compound; case; functional; remark; d_Mo-N (mean, added atom–substrate bonds) [Å]; d_Mo-Ti (mean, added atom–substrate bonds) [Å]; d_Si-N (mean, added atom–substrate bonds) [Å]; d_Si-Ti (mean, added atom–substrate bonds) [Å]
Mo/Si-terminated A15 Mo3Si(100) under a thin melt-quenched TiN layer; layer of 44 atoms per nm², mean of 2 samples, 95 Å² surface cell; r2SCAN meta-GGA; a learned potential made the layer; 2.19; 3.06; 1.85; 2.69